Calculated properties

We ran rev-vdW-DF2 on an ordered monolayer of the phosphonic acid C4H11O3P (R-PO(OH)2 → RPO3H* + ½ H2, R = butyl) on uncoated TiC(100) substrate (molecules packed at 4.29 per nm², 2 to a cell) and found that its no. of gauche bonds in tails is 0 per cell, its mean molecule–substrate bond count is 2 per molecule and its average distance from the adsorbate's O to the surface Ti atoms it is bonded to is 2.06 angstrom.

When interstitial H in amorphous In-Al-Zn oxide (In:Al:Zn = 3:1:2) (charge +1, as a hydroxyl whose O is bonded to Zn at 2.04 Å, In at 2.22 Å, In at 2.34 Å, with the next O 1.73 Å from H) is calculated with DFT (r2SCAN) (remark: a learned potential made the glass; this method's wavenumbers just missed their lab check), the ω(O-H), harmonic stretch is 3148 cm^-1, the O–H bond distance is 0.995 angstrom and the QTAIM charge of H is 0.60 e.